MoNiRu2, thin (100)-oriented layer, about 8 Å thick ({11-20} on the underlying hexagonal axes)
functional: hybrid DFT (HSE06)
WF: 4.37 eV

Pb3CdTe4 [R-3m], (11-20) surface, 6.7 Å film
functional: hybrid DFT (HSE06)
ionization potential: 5.04 eV